fluorinated m-HfO$_2$($\bar{1}$11) at a coverage of 18.3 F atoms nm⁻², surface F atom (bonded to Hf, and to Hf of the adsorbate; 0.5 Å below the adsorbate-free surface's top heavy atom; one of 3 alike) beside reacted HfI4 (split into HfI3 (on F) and I (on Hf)), adsorbate coverage of 0.76 per nm² by r2SCAN+rVV10 (remark: the surface is metastable, as it has a lower form; other products may be lower) -> bond length F-Hf 2.02 Å, bond length F-Hf (to the adsorbate) 2.25 Å